First-principles data

formula & system & functional & remark & result \\
\hline
N on C's site near the interface of SiO2 on the polar faces of 4H-SiC & 3.9 Å into the 4H-SiC from interface 1, the Si face, (0001), of 4H-SiC against SiO2, at a site bonded to 4 Si & r²SCAN & one site in one model; one charge is only metastable; a charge may be bound only by the small cell; the same calculation in HSE06 missed its lab check & thermodynamic transition level ε(+1/0) relative to the 4H-SiC valence band maximum 2.81 eV; thermodynamic transition level ε(0/-1) relative to the 4H-SiC valence band maximum 2.65 eV \\
V_C near the Al$_{2}$O$_{3}$/4H-SiC(0001) interface & 1.4 Å into the 4H-SiC from interface 1, the Si face, (0001), of 4H-SiC against Al2O3, at a site bonded to 4 Si & HSE & one site in one model; a metastable level; the defect moves or rebonds away from this site; this method missed its lab check & thermodynamic transition level ε(+2/+1) relative to the 4H-SiC valence band maximum 2.12 eV; +2/+1 transition level below the CBM of 4H-SiC 1.02 eV; +2/+1 trap level above the valence band edge of amorphous Al$_{2}$O$_{3}$ 3.71 eV; trap level (+2/+1) below E$_{C}$ of a-Al$_{2}$O$_{3}$ 1.73 eV; thermodynamic transition level ε(+1/0) relative to the 4H-SiC valence band maximum 1.80 eV; +1/0 transition level below the CBM of 4H-SiC 1.33 eV \\